| crystal | symmetry | case | functional | defect formation enthalpy ΔH_f [eV] |
|---|---|---|---|---|
| HfTiNi2Cu2In2 | P-4m2 | neutral Ti-on-Ni antisite, 32-atom cell, from the pure elements | PET-OMat-S (machine-learned potential) | 1.62 |